1. La2YCuO5 (P-6m2, No. 187): r2SCAN mass density 5.43 g/cc, energy relative to the most stable decomposition products 31 meV/atom, atomisation energy per atom 6.53 eV per atom
2. CrCoAl2 (P4/mmm, No. 123): r2SCAN mass density 5.28 g/cc, energy relative to the most stable decomposition products 29 meV/atom, atomisation energy per atom 4.20 eV per atom, N(EF) 0.25 per eV per atom
3. Ca5GeP2 (P212121): r2SCAN mass density 2.65 g/cc, energy relative to the most stable decomposition products 31 meV/atom, atomisation energy per atom 3.71 eV per atom
4. ScAg3Sb2 (Amm2): r2SCAN+rVV10 mass density 7.82 g/cc, energy relative to the most stable decomposition products 31 meV/atom, atomisation energy per atom 3.56 eV per atom, N(EF) 0.25 per eV per atom
5. Fe2Co4GaSi (P4/mmm, No. 123): r2SCAN mass density 8.28 g/cc, energy relative to the most stable decomposition products -6 meV/atom, atomisation energy per atom 4.82 eV per atom, N(EF) 0.17 per eV per atom
6. LaCo2AlO5 (Cmcm, No. 63): r2SCAN+U mass density 6.14 g/cc, energy relative to the most stable decomposition products 156 meV/atom
7. CsRbCu4F12 (C2, No. 5): r2SCAN+U+rVV10 mass density 4.48 g/cc, energy relative to the most stable decomposition products -6 meV/atom
8. MnAlO2 (R-3m, No. 166): r2SCAN mass density 4.62 g/cc, energy relative to the most stable decomposition products 105 meV/atom, atomisation energy per atom 5.59 eV per atom
9. CaB2H8 (Ccce, No. 68): r2SCAN mass density 1.29 g/cc, energy relative to the most stable decomposition products 289 meV/atom, atomisation energy per atom 3.12 eV per atom [experiment: CaB2H8 (phase not stated): density = 1.069 g/cm³]
10. HfGe2N4 (Pnma): r2SCAN mass density 7.56 g/cc, energy relative to the most stable decomposition products 74 meV/atom, atomisation energy per atom 5.41 eV per atom
11. Mo2O5 (Pc): r2SCAN+U mass density 3.66 g/cc
12. CdZnSn2Sb4 (Pc): r2SCAN+rVV10 mass density 5.72 g/cc, energy relative to the most stable decomposition products 7 meV/atom, atomisation energy per atom 2.70 eV per atom, N(EF) 0.00 per eV per atom